[DFT (PBEsol)] Ru6ScP4 (P-6m2), point defect H_i^0, 33-atom cell, from the pure elements: formation enthalpy = 0.27 eV
[r2SCAN+SOC] AlAg(100) slab (P4/mmm), 12.8 Å film (remark: doubtful: it includes the strain energy of another functional's geometry): surface energy per unit area = 0.99 J m-2